Calculated properties

Calculations on Ag2LaSc2 (space group P4/mbm) with r²SCAN (remark: metallic, and in good metals electrons carry most of the heat) yield a Pugh's ratio B/G of 2.66, a longitudinal sound velocity of 3.88 km/s, a shear-wave speed cs of 1.94 km/s, an average sound velocity of 2.18 km/s, a θD of 229 K and a minimum phonon thermal conductivity of 0.54 W m-1 K-1.
Calculations on CaAg2SiS4 (space group I222) with r²SCAN yield a Pugh's ratio B/G of 3.41, a longitudinal sound velocity of 4.09 km/s, a shear-wave speed cs of 1.88 km/s, an average sound velocity of 2.12 km/s, a θD of 228 K and a minimum phonon thermal conductivity of 0.57 W m-1 K-1.
Calculations on Ni4Y3 (space group Immm) with r²SCAN (remark: metallic, and in good metals electrons carry most of the heat) yield a Pugh's ratio B/G of 3.01, a longitudinal sound velocity of 4.55 km/s, a shear-wave speed cs of 2.18 km/s, an average sound velocity of 2.46 km/s, a θD of 275 K and a minimum phonon thermal conductivity of 0.70 W m-1 K-1.
Calculations on Ca4Mg (space group C2/m) with r²SCAN (remark: metallic, and in good metals electrons carry most of the heat) yield a Pugh's ratio B/G of 2.68, a longitudinal sound velocity of 4.36 km/s, a shear-wave speed cs of 2.18 km/s, an average sound velocity of 2.44 km/s, a θD of 215 K and a minimum phonon thermal conductivity of 0.42 W m-1 K-1.